1. W (Im$\bar{3}$m), vacancy-mediated migration of antimony, substitutional on the W site, paired with V_W: r2SCAN meta-GGA QTAIM (Bader) net atomic charge of Sb at the saddle point -0.34 e, magnetic moment of Sb at the transition state 0 μ_B, transition-state relaxation volume -1.1 Å3, shortest Sb–W separation in the transition-state geometry 2.76 angstrom
2. wurtzite AlN (P63mc), Zn on Al's site, charge 0, spin 1/2, about C3v symmetry, nucleus: Al with 4 N at 1.87 to 1.90 Å, 1.9 Å from the atom with the most spin, mean of 3 alike: PBEsol on HSE06 geometries (remark: the isotropic part lacks core polarization) isotropic hyperfine parameter a for ²⁷Al -15.8 MHz, axial part b of the aluminum-27 hyperfine interaction (A∥ = A$_{iso}$ + 2b) 0.62 MHz
3. ruthenium (0001) bearing a complete H adlayer in the fcc positions, O atom (bonded to S, and to Ru of the surface) of intact adsorbed SO2, coverage 0.99 × 10¹⁴ cm⁻²: RPBE ΔSCF on r2SCAN+rVV10 geometries (remark: not checked against measurements; a bond of the surface opens) BE(O 1s) + Φ(adsorbate-free surface) − BE(O 1s, O bonded to S in SO$_2$ gas) -4.66 eV
4. unsupported (111) nanosheet comprising 6 cationic layers of orthorhombic Pca21-Hf$_{0.5}$Zr$_{0.5}$O$_2$, polar axis c, Hf and Zr in alternate planes, with 1 × (OH⁻ added on the positive face and H⁺ added on the negative face), doped with 2 Gd for Hf and 1 O vacancy per 45 Å² cell, dopants in the outermost cation layer at the polarization's negative face: r2SCAN+rVV10 (remark: this method missed its lab check; includes a lasting rearrangement of the host; the doped film is only metastable with the dopants in the middle) segregation energy referenced to dopants in the middle of the film (negative when segregation is favored) -0.798 eV per Gd
5. wurtzite GaN, sulfur at the nitrogen position neighboring a gallium vacancy defect, charge -2, Cs symmetry, local vibrational mode: the 3rd highest of 4, in a phonon gap: PBEsol at r2SCAN's lattice (remark: its lab check passed, but had no case like this) harmonic vibrational wavenumber 377 1/cm
6. amorphous In-Zn-O with In:Zn = 1:2, O atom (bonded to 2 In and 2 Zn at 2.00 to 2.19 Å), defect-free quenched configuration #3: LAK on r2SCAN geometries (remark: such values missed their lab check; a learned potential made the glass) ¹⁷O C_Q 2.72 MHz
7. wurtzite-type Al$_{0.75}$Sc$_{0.25}$N containing O at 6.25% of anion sites and charge-balancing cation vacancies at 2.08% of cation sites, biaxially strained (-1%) (0001) film, single Al$_{35}$Sc$_{12}$N$_{45}$O$_3$ SQS, coherent polarization reversal through the layered hexagonal phase: r2SCAN+rVV10 (remark: not checked against measurements) barrier height for polarization switching 352.1 meV per formula unit, energy of the polarization-reversed state with respect to the starting state, for a fixed dopant arrangement 10.9 meV per formula unit
8. the reaction HfNF2* + H* → HfNF* + HF* on Hf/N-terminated HfN(100): harmonic transition-state theory on RPBE//rev-vdW-DF2 (remark: freeing the products takes more than this barrier; the path's real top is probably higher; a lower minimum lies just before the saddle; only an estimate, as no saddle converged; a reactant or product has no intact minimum) log10 of the forward rate coefficient in s⁻¹ per surface site at 200 °C, for unit coverages of the reactants -13.8, log10 of the forward rate coefficient in s⁻¹ per surface site at 300 °C, for unit coverages of the reactants -9.0, log10 of the forward rate coefficient in s⁻¹ per surface site at 400 °C, for unit coverages of the reactants -5.6
9. dissociation of adsorbed CH$_3$CH$_2$OH into adsorbed CH$_3$CHOH and H on CH$_2$CHCH$_2$-precovered Mo(110) (2.7 CH$_2$CHCH$_2$ per nm²), slab cell with a surface area of 1.12 nm²: optB88-vdW//rev-vdW-DF2 (remark: the same calculation in rev-vdW-DF2 missed its lab check on clean surfaces' barriers) activation barrier relative to the adsorbed reactant 0.76 eV, reverse barrier height, E$_b$,rev, from products at infinite separation on the surface 1.01 eV, change in apparent activation energy relative to the clean surface, both measured from the gas phase 0.22 eV
10. monoclinic ZrO$_2$, lanthanum at the zirconium position neighboring niobium at the zirconium position, q = -1, S = 1/2, approximately C1 symmetry: DD-PBE0 on HSE06 geometries summed spin population Σρ(La) 0.00 electrons, summed spin population Σρ(Nb) 0.74 electrons, summed spin population Σρ(O) 0.20 electrons, summed spin population Σρ(Zr) 0.06 electrons
11. amorphous Ga-Zn-O with Ga:Zn = 5:1, O atom (bonded to 3 Ga; 3.26 Å from the defect) at interstitial H (charge -1; as a hydroxyl; nearest metals Ga at 2.3 Å, Ga at 2.3 Å, Zn at 3.0 Å, Ga at 3.0 Å and Ga at 3.1 Å): r2SCAN meta-GGA (remark: such values missed their lab check; a learned potential made the glass; the structure isn't a minimum in HSE06; metals trap two of the electrons) ¹⁷O C_Q 5.75 MHz, EFG asymmetry parameter η 0.22
12. shorted FeCAP made of (001)-oriented Pca21 Hf$_{0.5}$Zr$_{0.5}$O$_2$ and (100)-oriented, oxygen-terminated RuO$_2$ electrodes, 8 cation planes thick, ordered alloy, rutile RuO2 strained to fit the film, abrupt single-domain model, polarization counted from cubic fluorite, with 1/2 O added and 1/2 H added for each outermost cation at its top interface, polarized toward the top interface: PBEsol with a finer k-mesh on r2SCAN+rVV10 geometries (remark: the same calculation in HSE06 missed its lab check; sensitive to spin) n-type Schottky barrier with polarisation pointing away from the interface 3.22 eV, n-type Schottky barrier with polarisation pointing towards the interface 3.36 eV, hole barrier height for polarization directed away from the interface 0.87 eV, φ$_{Bp}$ at the interface where P points from the film into the electrode 0.73 eV
13. single free layer of graphene, one impact of a neutral 5 eV H atom, incidence along the surface normal, lateral distance 1.10 Å to one C at the top and 1.11 Å to another C at the top, slab temperature 0 K, at peak projectile force: PBEsol on r2SCAN geometries (remark: not checked against measurements; one trajectory, not a mean) relative potential energy (reference: substrate at rest, projectile far from the surface) 3.01 eV
14. a-InGaZnO (In:Ga:Zn = 3:1:1), O atom (bonded to 3 In and 1 Zn; 3.26 Å from the defect) at an O vacancy with one H 2.8 Å away (charge -1; as H on metal; the missing O was bonded to 3 In; the metals nearest to the vacant site are In at 1.6 Å, In at 1.8 Å, In at 2.3 Å, In at 3.2 Å and Ga at 3.6 Å): r2SCAN meta-GGA (remark: such values missed their lab check; a learned potential made the glass; it may ionize in a larger cell; metals trap two of the electrons, and in HSE06 such forms are almost never as stable as charge +1) ¹⁷O C_Q 2.39 MHz, EFG asymmetry parameter η 0.14
15. surface reaction Mo(NH$_2$)Br$_4$(ads) + H(ads) → Mo(NH$_2$)Br$_3$(ads) + HBr(ads) on Mo/N-terminated β-Mo$_2$N(001): RPBE//rev-vdW-DF2 (remark: the path's real top is probably higher; only an estimate, as no saddle converged) activation barrier from reactants adsorbed at infinite separation 2.57 eV
16. initially bare tetragonal SrTiO3(001), TiO2-ended, after adsorbing 9.9 HF per nm², removal of one surface atom as H2O(g), 1.21 nm² cell: RPBE//r2SCAN+rVV10 (remark: not checked against measurements; a rebuilt layer, which a real surface needn't reach; an upper bound) energy of removal at the most favourable site found, using surface ligands where any are needed 0.10 eV